First-principles data

HSE06 on r2SCAN geometries predicts that a Ga atom (bonded to 4 O; 3.65 Å from the defect) at an O vacancy (charge 0; the missing O was bonded to 2 In and 1 Zn; nearest metals In at 1.7 Å, In at 2.0 Å, Zn at 2.6 Å, Ga at 3.4 Å and Ga at 3.7 Å) in InGaZnO₄ (amorphous) (remark: such values missed their lab check; a learned potential made the glass) has a ⁷¹Ga quadrupolar coupling constant C_Q of 21.6 MHz.
HSE06 on r2SCAN geometries predicts that a Ga atom (bonded to 5 O at 1.85 to 2.19 Å) in amorphous In-Ga-Zn-O (In:Ga:Zn = 1:3:2) (defect-free, quenched sample 1) (remark: such values missed their lab check; a learned potential made the glass) has a ⁷¹Ga quadrupolar coupling constant C_Q of -15.0 MHz.
LAK on r2SCAN geometries predicts that a Ga atom (bonded to 4 O; 3.85 Å from the defect) at an O vacancy (charge 0; the missing O was bonded to 1 Ga and 2 Zn; nearest metals Zn at 1.4 Å, Ga at 1.5 Å, Zn at 2.2 Å, Ga at 3.2 Å and Ga at 3.5 Å) in amorphous Ga-Zn-O with Ga:Zn = 1:2 (remark: such values missed their lab check; a learned potential made the glass) has a ⁷¹Ga quadrupolar coupling constant C_Q of 21.4 MHz.
HSE06 on r2SCAN geometries predicts that a Ga atom (bonded to 4 O; 3.21 Å from the defect) at interstitial H (charge -1; as a hydroxyl; nearest metals Ga at 2.5 Å, Ga at 2.7 Å, In at 2.8 Å, In at 3.0 Å and Ga at 3.2 Å) in amorphous In-Ga-Zn-O (In:Ga:Zn = 2:3:1) (remark: such values missed their lab check; a learned potential made the glass; it may ionize in a larger cell; metals trap two of the electrons, and in HSE06 such forms are almost never as stable as charge +1; the sign means little, as η is near 1) has a ⁷¹Ga quadrupolar coupling constant C_Q of -17.7 MHz.
r2SCAN gives a Ga atom (bonded to 4 O; 3.69 Å from the defect) at an O vacancy holding one H (charge -1; as H on metal; the missing O was bonded to 3 Ga; nearest metals Ga at 1.1 Å, Ga at 1.6 Å, Ga at 2.5 Å, Ga at 3.1 Å and Ga at 3.4 Å) in Ga₂O₃ (amorphous) (remark: such values missed their lab check; a learned potential made the glass; metals trap two of the electrons, and in HSE06 such forms are almost never as stable as charge +1) a ⁷¹Ga quadrupolar coupling constant C_Q of 31.7 MHz and an EFG asymmetry parameter η of 0.89.
HSE06 on r2SCAN geometries gives a Ga atom (bonded to 4 O at 1.81 to 1.89 Å) (the higher in coupling of 2 such) in amorphous In-Ga oxide (In:Ga = 1:1) (defect-free, quenched sample 2) (remark: such values missed their lab check; a learned potential made the glass) a ⁷¹Ga quadrupolar coupling constant C_Q of 22.3 MHz.
HSE06 on r2SCAN geometries predicts that a Ga atom (bonded to 4 O; 3.82 Å from the defect) at interstitial H (charge +1; as a hydroxyl; nearest metals Ga at 2.4 Å, In at 2.7 Å, In at 2.8 Å, Ga at 2.9 Å and Zn at 3.0 Å) in amorphous In-Ga-Zn-O (In:Ga:Zn = 2:1:1) (remark: such values missed their lab check; a learned potential made the glass) has a ⁷¹Ga quadrupolar coupling constant C_Q of 8.4 MHz.
r2SCAN predicts that a Ga atom (bonded to 4 O at 1.80 to 1.89 Å) (the higher in coupling of 2 such) in amorphous Ga-Zn-O with Ga:Zn = 2:1 (defect-free, quenched sample 2) (remark: such values missed their lab check; a learned potential made the glass; the sign means little, as η is near 1) has a ⁷¹Ga quadrupolar coupling constant C_Q of -11.0 MHz and an EFG asymmetry parameter η of 0.96.
r2SCAN gives a Ga atom (neighbours O at 1.89, 1.89 and 1.90 Å; H at 1.57 Å; nearest metal Zn at 2.97 Å; 1.57 Å from the defect) at an O vacancy holding two H (charge +2; as one H on metal and a hydroxyl; the missing O was bonded to 3 In and 1 Ga; nearest metals Ga at 1.8 Å, In at 2.3 Å, In at 2.5 Å, In at 2.5 Å and Ga at 3.6 Å) in amorphous In-Ga-Zn oxide (In:Ga:Zn = 2:1:2) (remark: such values missed their lab check; a learned potential made the glass) a ⁷¹Ga quadrupolar coupling constant C_Q of -15.9 MHz and an EFG asymmetry parameter η of 0.57.
LAK on r2SCAN geometries gives a Ga atom (bonded to 4 O at 1.81 to 1.90 Å) in amorphous Ga-Zn-O with Ga:Zn = 1:5 (defect-free, quenched sample 2) (remark: such values missed their lab check; a learned potential made the glass) a ⁷¹Ga quadrupolar coupling constant C_Q of -16.9 MHz.
HSE06 on r2SCAN geometries predicts that a Ga atom (bonded to 4 O; 3.69 Å from the defect) at interstitial H (charge +1; as a hydroxyl; nearest metals Ga at 2.3 Å, Ga at 2.6 Å, Ga at 2.6 Å, Ga at 2.7 Å and Ga at 2.9 Å) in amorphous In-Ga-O with In:Ga = 1:5 (remark: such values missed their lab check; a learned potential made the glass; the sign means little, as η is near 1) has a ⁷¹Ga quadrupolar coupling constant C_Q of -13.6 MHz.
HSE06 on r2SCAN geometries predicts that a Ga atom (bonded to 4 O; to 5 O without the defect; 2.21 Å from the defect) at an O vacancy (charge +2; the missing O was bonded to 1 In, 2 Ga and 1 Zn; nearest metals In at 2.2 Å, Ga at 2.2 Å, Ga at 2.4 Å, Zn at 3.1 Å and Ga at 3.2 Å) in amorphous In-Ga-Zn oxide (In:Ga:Zn = 4:2:3) (remark: such values missed their lab check; a learned potential made the glass; the structure isn't a minimum in HSE06) has a ⁷¹Ga quadrupolar coupling constant C_Q of -25.8 MHz.